Computed values

crystal & symmetry & case & expt. & functional & mean electron effective mass [electron masses] \\
\hline
monoclinic ordered Sn$_{1.5}$Ge$_{1.5}$N$_{4}$ & C2, No. 5 & - & - & RPBE & 0.13 \\
Mg4SSe2Te & P3m1 & - & - & r2SCAN & 0.24 \\
cubic SiO$_{2}$ & P2$_{1}$3, No. 198 & - & SiO2 (amorphous): electron mass 0.5 m_e (film, tunnelling effective mass, thermally grown thin oxide, Fowler-Nordheim tunnelling) & PBEsol & 0.55 \\
W4S7Se & Pm & +0.5% uniaxial strain along [010] & - & GFN1-xTB (tight binding) & 0.63 \\
orthorhombic Al$_{2}$ZrO$_{5}$ (aluminum zirconium oxide) & Cmcm, No. 63 & shear strain of +3.38% between the [100] and [001] directions & - & r2SCAN & 1.54 \\
rhombohedral YScGa$_{2}$N$_{4}$ (yttrium scandium gallium nitride) & R$\bar{3}$m, No. 166 & - & - & PBE & 0.31 \\
orthorhombic Zr$_{2}$Sn$_{3}$O$_{10}$ (zirconium tin oxide) & Cmmm, No. 65 & - & - & AM05 & 0.39 \\
Ga5AlN6 & P3m1 & -1% uniaxial strain along [11-20] & - & PBEsol & 0.20 \\